First-principles data

| crystal | space group | theory | result |
|---|---|---|---|
| Sc4MgRh2Zn | R-3m | DFT-r2SCAN | Sc 3d partial density of states at the Fermi level per eV per Sc atom 0.71; Rh 4d partial density of states at the Fermi level per eV per Rh atom 0.26; Zn 3d partial density of states at the Fermi level per eV per Zn atom 0.019 |
| TiNb4V | P-1 | DFT-r2SCAN | Ti 3d partial density of states at the Fermi level per eV per Ti atom 1.23; Nb 4d partial density of states at the Fermi level per eV per Nb atom 1.10; V 3d partial density of states at the Fermi level per eV per V atom 1.19 |